Simulation summary

| Formula | Symmetry | Case | Functional | Remark | Result |
|---|---|---|---|---|---|
| SrV$_{2}$O$_{5}$ | P2$_{1}$2$_{1}$2$_{1}$ | - | r²SCAN+U | - | ΔE$_{f}$ -2.78 eV/atom |
| thoreaulite (SnTa$_{2}$O$_{6}$) | - | - | r2SCAN | - | ΔE$_{f}$ -2.74 eV/atom |
| Lu$_{3}$Ni$_{3}$Bi$_{4}$ | I-43d | - | r2SCAN | - | total magnetic moment per atom 0.00 μB/atom |
| SnNbSe$_{4}$ | P2/m | - | optB86b-vdW | - | V/N 23.9 Å3/atom |
| NbVSe$_{6}$ | P2$_{1}$/m | - | r²SCAN+D4 | - | ΔE$_{f}$ -0.68 eV/atom |
| Mg$_{2}$AsN$_{3}$ | Cmc2$_{1}$ | (100)-oriented surface | r2SCAN | - | specific surface energy 1.49 J/m2 |
| AlHTe | P2$_{1}$2$_{1}$2$_{1}$ | - | r²SCAN+rVV10 | - | ΔE$_{f}$ -0.30 eV/atom |
| Hf$_{2}$GeN$_{4}$ | P2$_{1}$/m | - | r2SCAN | - | V/N 12.4 Å3/atom |
| YFe$_{2}$IrB$_{2}$ | R-3m | - | r2SCAN | - | V/N 12.2 Å3/atom |
| SrCaVWO$_{6}$ | P-1 | (001)-oriented surface | r2SCAN | - | specific surface energy 1.48 J/m2 |
| BiRuTcO$_{6}$ | P312 | - | r2SCAN | - | B$_{0}$ 145 GPa |
| BaCaVO(PO$_{4}$)$_{2}$ | P2$_{1}$/c | - | r²SCAN+U | - | B$_{0}$ 86 GPa |
| NiTiTe4 | P21/m | - | r²SCAN+rVV10 | the magnetic order is undecided | total magnetic moment per atom 0.00 μB/atom |
| Pt4CuSb3 | C2/m | - | r²SCAN+rVV10 | - | total magnetic moment per atom 0.00 μB/atom |
| BAsO$_{3}$ | P2$_{1}$/c | - | the learned potential PET-MAD, at its own relaxed structure and not DFT's | - | equilibrium volume predicted by a machine-learned interatomic potential 14.14 Å3/atom; ML-potential energy of formation for structures optimised with the same potential -1.860 eV/atom; formation energy with respect to competing phases, with relaxations and energies from the same ML interatomic potential 45 meV atom⁻¹ |
| Mn$_{4}$CoAu | P4$_{2}$/mmc | - | r2SCAN | - | B$_{0}$ 110 GPa |